Compound  Symmetry  System  Functional  Result
orthorhombic C2 Ti1 Zr2  Immm  -  PBEsol+DMFT  largest lasting moment of a d shell in the paramagnet 0.125 μB; largest instantaneous moment of a d shell 1.536 μB; mass enhancement of the quasiparticles 1.075
Sc3Ag3VTe8  R-3m  -  PBEsol+DMFT  largest lasting moment of a d shell in the paramagnet 2.195 μB; largest instantaneous moment of a d shell 2.600 μB
hexagonal Pd1 Si1 Zr1  P6₃mc  -  PBEsol+DMFT  largest lasting moment of a d shell in the paramagnet 0.015 μB; largest instantaneous moment of a d shell 0.813 μB; mass enhancement of the quasiparticles 1.009
cubic Al1 Cr1  Fd3̄m  -1.5% biaxial strain in the (110) plane  PBEsol+DMFT  largest lasting moment of a d shell in the paramagnet 0.086 μB; largest instantaneous moment of a d shell 1.962 μB; mass enhancement of the quasiparticles 1.275